| Compound | Space group | Theory | Remark | Result | measured |
|---|---|---|---|---|---|
| tetragonal Ru2Ge3 | - | vdW-DF-cx | - | theoretical minimum direct band gap 0.35 eV | band gap 0.34 eV (high-temperature, thermal gap) |
| CsCl-type GdRh | - | optB86b-vdW | - | total magnetic moment per atom 3.50 μB/atom | GdRh (phase not stated): saturation moment per atom 3.3 μB (4.2 K) |
| Mn3Ta2O8 | I41/a | optB86b-vdW | - | E_form -2.31 eV atom⁻¹ | - |
| CuSO4 | Pnma | PBEsol+U | on the crystal relaxed again in that, with a U of 7 eV on Cu | ion-clamped dielectric constant 3.76 | - |